Simulation summary

compound	symmetry	system	theory	theoretical E_gap [eV]	experimental value
AlB2-type NbB2	P6/mmm	uniaxially strained by -1% along [0001]	rev-vdW-DF2	0.00	unstrained NbB2 (AlB2 type, P6/mmm): band gap = 0 eV (a metal, no gap)